We ran HSE06 hybrid DFT on the (110) face of Fe$_{5}$CoNi$_{4}$ intermetallic in P4/mmm, no. 123 (3.5 Å thick film) and found that its theoretical bandgap is 0.00 eV. When the (11$\bar{2}$0) face of magnesium titanium carbide (MgTi$_{2}$C) in R$\bar{3}$m, no. 166 (7.7 Å thick film) is calculated with r2SCAN+D3(BJ), the theoretical bandgap is 0.00 eV. We ran DFT-LDA on the (100) face of thallium copper bismuth chloride (TlCuBiCl$_{6}$) in C2, no. 5 (10.4 Å thick film) (remark: doubtful: the gap is so narrow that the bands may be crossed or inverted) and found that its theoretical bandgap is 0.02 eV. When the (11$\bar{2}$0) face of BaLa$_{2}$Pt intermetallic in R$\bar{3}$m, no. 166 (8.4 Å thick film) is calculated with HSE06 hybrid DFT, the theoretical bandgap is 0.00 eV.